At the HSE level, a N_O-Sc_Hf pair in monoclinic HfO2 (#14) (charge -1, spin 1/2, on the O site with 4 Hf at a mean 2.20 Å, about C1 symmetry, nucleus: Hf with 6 O at 2.08 to 2.24 Å and 1 N at 2.19 Å, 2.19 Å from the atom with the most spin) (remark: this charge is never the stable one; the isotropic part lacks core polarization) shows an isotropic ¹⁷⁷Hf hyperfine coupling a of -18.7 MHz and an axial ¹⁷⁷Hf hyperfine coupling b (A∥ = a + 2b) of -0.86 MHz.